Simulation summary

Compound & Space group & Case & Method & Remark & Result \\
\hline
CuAl3As2Se2 & P-4m2 & selenium on the arsenic site (SeAs) & HSE06 & further charges may be stable & transition level (1+/1-) above Ev 1.96 eV; transition level (1+/1-) below Ec 0.07 eV \\
IrS2 & Pnma & interstitial hydrogen atom (H_{i}) & r²SCAN with HSE06 band edges & - & transition level (1+/1-) above Ev 0.77 eV; transition level (1+/1-) below Ec 0.36 eV \\
Ba2TeSe2 & I4/mmm & nitrogen incorporated on the selenium sublattice (NSe) & r²SCAN+rVV10 with HSE06 band edges & - & acceptor level (0/1-) above Ev 0.70 eV; acceptor level (0/1-) below Ec 1.27 eV \\
tetragonal SrZrO3 & I4/mcm & niobium incorporated on the zirconium sublattice (NbZr) & DD-RSH-CAM & The perfect crystal gains by a distortion that a defect or a carrier set off in another calculation, so it is probably unstable at 0 K, and these numbers are for the undistorted form & donor level (1+/0) above Ev 4.82 eV; donor level (1+/0) below Ec 1.66 eV; acceptor level (0/1-) above Ev 5.43 eV; acceptor level (0/1-) below Ec 1.05 eV; double acceptor level (1-/2-) above Ev 6.12 eV; double acceptor level (1-/2-) below Ec 0.37 eV \\
SrMg3SiN4 & I4_1/a & phosphorus incorporated on the silicon sublattice (PSi) & HSE06 & - & donor level (1+/0) above Ev 3.41 eV; donor level (1+/0) below Ec 0.36 eV; acceptor level (0/1-) above Ev 3.61 eV; acceptor level (0/1-) below Ec 0.15 eV \\
wurtzite ZnO & P63mc & vacancy of O next to a vacancy of O & HSE06 & v_O–v_O(+4) may not be converged & transition level (4+/2+) above Ev 0.74 eV; transition level (4+/2+) below Ec 1.79 eV \\
BaAl(BO3)F2 & P-62c & B vacancy & r²SCAN with HSE06 band edges & - & triple acceptor level (2-/3-) above Ev 4.45 eV; triple acceptor level (2-/3-) below Ec 3.85 eV \\
BaAl2Te4 & P4/nbm & tellurium on the aluminum site (TeAl), site 2d at 0.75 0.25 0.5 & DD-RSH-CAM & - & double acceptor level (1-/2-) above Ev 2.34 eV; double acceptor level (1-/2-) below Ec 0.27 eV; triple acceptor level (2-/3-) above Ev 2.46 eV; triple acceptor level (2-/3-) below Ec 0.15 eV \\